DFT results

Calculations on a neutral Ag vacancy in scheelite-type silver(I) perrhenate (48-atom simulation cell, with respect to the elemental phases) with SCAN (remark: doubtful: it includes the strain energy of another functional's geometry) yield a ΔEf of 1.77 eV.
With DFT-PBE, we obtain for the NbTi₂N₃ (010) surface in Immm, No. 71 (film thickness 6.5 Å) a surface energy σ of 1.23 J/m².